{"compound": "MnNPV", "space_group": "Cc, no. 9", "method": "MACE-MPA-0 (machine-learned potential)", "bulk modulus B0 [GPa]": 126}
{"compound": "HfMg", "space_group": "Cmcm, no. 63", "method": "r2SCAN", "density of states within about 0.2 eV of the Fermi energy [states/eV per atom]": 1.080, "avg. Fermi velocity vF [10⁵ m/s]": 2.709}
{"compound": "InGaNAs", "space_group": "Pm", "system": "-1% uniaxial strain along [010]", "method": "PBEsol", "density of states within about 0.2 eV of the Fermi energy [states/eV per atom]": 0.118, "ΔE vs. the undeformed cell [meV per atom]": 0.646, "axial stress under uniaxial loading (tensile positive) [GPa]": -1.035}
{"compound": "phase III potassium nitrate", "system": "+2% [1-100] uniaxial strain", "method": "PBE", "ΔE vs. the undeformed cell [meV per atom]": 0.370, "axial stress under uniaxial loading (tensile positive) [GPa]": 0.490}